First-principles data

B3LYP-D4/C-PCM with no outer waters run on aqueous [Mn(C3H4N2)(H2O)5]²⁺, octahedral, sextet, ligand bound by 1 ring N, protonated at ring N; ligand, in any protonation state: imidazole finished: Mn-N(ring) coordination bond length = 2.171 Å, minimum Mn–O(H2O) bond distance = 2.231 Å, longest Mn–OH2 bond length = 2.242 Å